Computed values

Formula & Symmetry & Case & Theory & Remark & Result \\
\hline
P at the coincidence interface of Ru(0001) with N-terminated TiN(111) & - & one solute atom per 1.01 nm², matched at 16:13 surface cells, rotated by 13.9°, TiN strained by 0.3% and 0.3% & RPBE & not checked against measurements; an idealized interface, with no sites tried inside the TiN & ΔE_seg for the most stable segregation site, bulk Ru substitutional reference (negative = attractive) -0.82 eV \\
bare Co(0001) & - & MoO2Cl2 adsorbed on a full inhibitor layer of acetic acid (bound by AcOH → C2H3O2* + ½ H2; 6.8 per nm²), less one molecule per cell,, 1.47 nm² cell & r2SCAN+rVV10 & the inhibitors move aside, over an unknown barrier & d_min(O_molecule–Co_surface) 1.95 angstrom; d_min(Mo_molecule–Co_surface) 2.60 angstrom; precursor Mo height above the top non-hydrogen atom of the undisturbed layer -1.6 angstrom; net Bader charge of the adsorbed molecule -0.89 e \\
gaseous InFI⁺ & - & cation of: fluoroiodoindium & ωB97M-V//ωB97X-D3(BJ) & - & ground-state multiplicity 1 \\
amorphous InGaZnO_x (In/Ga/Zn molar ratio 4/1/1) & - & Ga atom (neighbours O at 1.85, 1.86, 1.93 and 2.24 Å; H at 1.69 Å; nearest metal In at 3.08 Å; 1.69 Å from the defect) at an O vacancy holding one H (charge +1; as H on metal; the missing O was bonded to 2 In and 2 Ga; nearest metals Ga at 1.8 Å, Ga at 2.0 Å, In at 2.3 Å, In at 2.4 Å and Ga at 3.4 Å) & LAK on r2SCAN geometries & such values missed their lab check; a learned potential made the glass & ⁷¹Ga quadrupole coupling constant (C_Q) -21.8 MHz; EFG tensor asymmetry 0.42 \\
isolated neutral Kr–Ta atom pair & - & lowest electronic state found, relative to the separate atoms & scalar-relativistic LDA & not checked against measurements & pair potential V(r) at r = 0.35 Å 8940.9 eV; pair potential V(r) at r = 0.4 Å 6106.6 eV; pair potential V(r) at r = 0.45 Å 4306.2 eV; pair potential V(r) at r = 0.5 Å 3087.8 eV; pair potential V(r) at r = 0.6 Å 1615.1 eV; pair potential V(r) at r = 0.7 Å 904.4 eV \\
low-density amorphous structure of InGaZnO₄ at 5.24 grams per cubic centimetre & - & H atom (of a hydroxyl; nearest O at 0.972 and 2.28 Å; its O has Zn at 2.01 Å (which has 4 O), In at 2.26 Å (6 O), In at 2.29 Å (3 O)) at interstitial H (charge -1; as a hydroxyl; nearest metals Zn at 2.4 Å, Ga at 2.6 Å, In at 2.6 Å, In at 2.7 Å and Ga at 2.9 Å) & r²SCAN & such values missed their lab check, which had only other elements; a learned potential made the glass; metals trap two of the electrons, and in HSE06 such forms are almost never as stable as charge +1 & NQCC C_Q for ²H 0.280 MHz; EFG tensor asymmetry 0.04 \\
Al(N(CH₃)₂)2(Me-AMD) adsorbed on the Al/Ir-terminated IrAl(110) surface & - & Me-amd: N,N'-dimethylacetamidinate & optB88-vdW//rev-vdW-DF2 & the same calculation in rev-vdW-DF2 missed its lab check & adsorption energy E_ads (negative = bound) -3.02 eV; formation energy w.r.t. Al(s) + CH₄(g) + NH₃(g) + H₂(g) 3.28 eV \\
unsaturated bond on Si coordinated by two Si atoms and one O atom close to where the HfO₂/SiO₂ film meets the Si(001) surface (model 2) & - & 0.6 Å into the Si from interface 4, the lower (001) face of Si against SiO2 & TASK & one site in one model; the same calculation in HSE06 failed its lab check & effective correlation energy U for defect charge q = 0 1.07 eV \\
amorphous In-Ga-Zn oxide (In:Ga:Zn = 3:1:1) & - & O atom (bonded to 1 In, 1 Ga and 2 Zn; 2.85 Å from the defect) at interstitial H (charge +1; as a hydroxyl; nearest metals Ga at 2.4 Å, Zn at 2.7 Å, Zn at 2.8 Å, Zn at 2.9 Å and Ga at 3.0 Å) & LAK on r2SCAN geometries & such values missed their lab check; a learned potential made the glass & ¹⁷O C_Q 2.59 MHz \\
amorphous In-Zn mixed oxide with a molar In-to-Zn ratio of 1:2 & - & O atom (bonded to 2 In and 3 Zn; 3.34 Å from the defect) at an O vacancy (charge +2; the missing O was bonded to 3 In and 2 Zn; nearest metals Zn at 2.2 Å, In at 2.4 Å, In at 2.4 Å, Zn at 2.4 Å and In at 2.6 Å) & r²SCAN & such values missed their lab check; a learned potential made the glass & ¹⁷O C_Q 2.18 MHz; EFG tensor asymmetry 0.51 \\
beta-Ga₂O₃ & No. 12 & Au substituting for Ga, octahedral Ga site, charge +2, no free-carrier scattering, averaged over directions & HSE06 (partly with r2SCAN force constants) + T-matrix and Boltzmann transport & the same calculation in r2SCAN missed its lab check on dopants that give free carriers; the defect's scattering is probably a little low & lattice thermal conductivity at 300 K for a defect concentration of 1 × 10¹⁷ cm⁻³ 16.2 W/(m·K); 300 K lattice thermal conductivity at a defect density of 1E18 cm-3 16.2 W/(m·K); 300 K lattice thermal conductivity at a defect density of 1E19 cm-3 16.0 W/(m·K); κ_L at 300 K with 1 × 10²⁰ defects/cm³ 14.0 W/(m·K); k_L (300 K, defect conc. 1e21 cm⁻³) 8.09 W/(m·K) \\
the reaction PO* → O* + P* on Si-terminated NiSi2(111) & - & - & harmonic transition-state theory on r2SCAN+rVV10//rev-vdW-DF2 & the same calculation in rev-vdW-DF2 missed its lab check on barriers & log10 of the rate constant of the forward reaction in s⁻¹ at 200 °C 3.6; log10 of the rate constant of the forward reaction in s⁻¹ at 300 °C 5.3; log10 of the rate constant of the forward reaction in s⁻¹ at 400 °C 6.5; log10(k_rev/s⁻¹) at 300 °C, per site at unit coverages 6.9 \\
dissociation step *Ni(PF₃)₄ → *Ni(PF₃)₃ + *PF₃ on the (111) facet of NiSi terminated by both Ni and Si & - & - & harmonic transition-state theory on optB88-vdW//rev-vdW-DF2 & the same calculation in rev-vdW-DF2 missed its lab check on barriers & log10 of the rate constant of the forward reaction in s⁻¹ at 200 °C 1.9; log10 of the rate constant of the forward reaction in s⁻¹ at 300 °C 3.6; log10 of the rate constant of the forward reaction in s⁻¹ at 400 °C 4.8; log10(k_rev/s⁻¹) at 300 °C, per site at unit coverages -5.3; log10 γ at 300 °C, γ = reaction probability per gas-surface collision -8.0 \\
Si(001)-(2×1)-H surface with SB steps (unrebonded) & - & reaction H* + H* → H2(g) (recombinative desorption) at two neighbouring atoms of a step's edge (Ge-H and Ge-H), 4.73 nm² cell & r2SCAN+rVV10 & not checked against measurements; a state with two lone dangling bonds may have a lower, spin-polarized form & surface reaction energy excluding product desorption 1.88 eV \\
La₂RhSi₃ & No. 191 & r2SCAN structure & PBEsol + Boltzmann transport with a constant mean free path & not checked against measurements & orbital magnetoresistance with the field perpendicular to the current (three-axis average, field × mean free path = 100 T nm) 4.3 %; orbital magnetoresistance with the field perpendicular to the current (three-axis average, field × mean free path = 1000 T nm) 91 %; longitudinal Lorentz-force magnetoresistance Δρ/ρ_0 (three-axis mean, B × mean free path = 100 T nm) 2.3 %; longitudinal Lorentz-force magnetoresistance Δρ/ρ_0 (three-axis mean, B × mean free path = 1000 T nm) 31 % \\
[SiF₂(OH)₂] species in an aqueous medium & - & tetrahedral, singlet & ωB97M-V/SMD//B3LYP-D4 with no outer waters & - & Si IAO atomic charge 2.09 e; mean IAO partial charge on the F ligands -0.58 e; average IAO charge per hydroxide ligand -0.47 e; partial charge on the most positive H atom from intrinsic atomic orbital analysis 0.442 e \\